Mo$_4$Sc$_3$ [I4/mmm, #139]
functional: MACE-MPA-0 (machine-learned potential)
C$_{44}$: 46.56 GPa
ν$_{VRH}$: 0.291
isotropic aggregate V$_P$: 5.271 km s⁻¹
shear sound speed (polycrystalline): 2.861 km s⁻¹
Θ$_D$ (elastic): 359.4 K

InPd$_6$Gd$_2$ [P-3m1, #164]
functional: MACE-MPA-0 (machine-learned potential)
C$_{44}$: 9.71 GPa
ν$_{VRH}$: 0.390
isotropic aggregate V$_P$: 3.528 km s⁻¹
shear sound speed (polycrystalline): 1.498 km s⁻¹
Θ$_D$ (elastic): 187.2 K

HfNbCSn [P6$_3$mc, #186]
functional: MACE-MPA-0 (machine-learned potential)
C$_{44}$: 99.42 GPa
ν$_{VRH}$: 0.276
isotropic aggregate V$_P$: 5.511 km s⁻¹
shear sound speed (polycrystalline): 3.064 km s⁻¹
Θ$_D$ (elastic): 396.6 K

NbZr$_2$Si$_2$ [P4/mbm, #127]
functional: SevenNet-l3i5 (machine-learned potential)
C$_{44}$: 75.06 GPa
maximum zone-centre phonon frequency ω$_{max}$ of the modelled cell: 421.3 cm⁻¹
ν$_{VRH}$: 0.299
isotropic aggregate V$_P$: 6.262 km s⁻¹
shear sound speed (polycrystalline): 3.352 km s⁻¹
Θ$_D$ (elastic): 426.1 K